r2SCAN gives interstitial molecular N₂ in low-density amorphous InGaZnO₄ (ρ = 5.24 g/cm³) (charge 0, as an N2 molecule, with N bonded to no metal, and N bonded to In at 2.61 Å) (remark: a learned potential made the glass) a N-N bond length of 1.091 Å, a highest harmonic wavenumber of the defect's atoms, with the host held of 2427 cm-1 and a mean Bader charge of that N of -0.01 e.
r2SCAN predicts that an interstitial N2 molecule in amorphous Ga2O3 (charge 0, as an N2 molecule, with N bonded to no metal, and N bonded to no metal) (remark: a learned potential made the glass) has a N-N bond length of 1.092 Å, a highest harmonic wavenumber of the defect's atoms, with the host held of 2418 cm-1 and a mean Bader charge of that N of -0.02 e.
r2SCAN predicts that interstitial molecular N₂ in amorphous gallium zinc oxide (Ga:Zn = 5:1) (N₂ molecule with both N atoms unattached to metals, charge state 0) (remark: a learned potential made the glass) has a N-N bond length of 1.093 Å, a highest harmonic wavenumber of the defect's atoms, with the host held of 2400 cm-1 and a mean Bader charge of that N of -0.04 e.
r2SCAN gives an interstitial N2 molecule in amorphous In-Zn oxide (In:Zn = 1:2) (charge 0, as an N2 molecule, with N bonded to no metal, and N bonded to no metal) (remark: a learned potential made the glass) a N-N bond length of 1.096 Å, a highest harmonic wavenumber of the defect's atoms, with the host held of 2358 cm-1 and a mean Bader charge of that N of -0.05 e.
r2SCAN gives an interstitial N₂ in amorphous InGaZnO_x (In:Ga:Zn = 3:2:1) (N₂ molecule with both N atoms unattached to metals, charge state 0) (remark: a learned potential made the glass) a N-N bond length of 1.099 Å, a highest harmonic wavenumber of the defect's atoms, with the host held of 2334 cm-1 and a mean Bader charge of that N of -0.06 e.
r2SCAN gives an interstitial N₂ in amorphous InGaZnO_x (In:Ga:Zn = 1:1:4) (charge 0, as an N2 molecule, with N bonded to Zn at 2.44 Å, and N bonded to no metal) (remark: a learned potential made the glass) a N-N bond length of 1.097 Å, a highest harmonic wavenumber of the defect's atoms, with the host held of 2344 cm-1 and a mean Bader charge of that N of -0.06 e.
r2SCAN gives an interstitial N2 molecule in amorphous In-Ga-Zn oxide (In:Ga:Zn = 1:1:2) (charge 0, as an N2 molecule, with N bonded to no metal, and N bonded to In at 2.57 Å) (remark: a learned potential made the glass) a N-N bond length of 1.093 Å, a highest harmonic wavenumber of the defect's atoms, with the host held of 2389 cm-1 and a mean Bader charge of that N of -0.04 e.
r2SCAN gives interstitial molecular N₂ in amorphous indium zinc oxide (In:Zn = 5:1) (N₂ molecule with both N atoms unattached to metals, charge state 0) (remark: a learned potential made the glass) a N-N bond length of 1.097 Å, a highest harmonic wavenumber of the defect's atoms, with the host held of 2354 cm-1 and a mean Bader charge of that N of -0.07 e.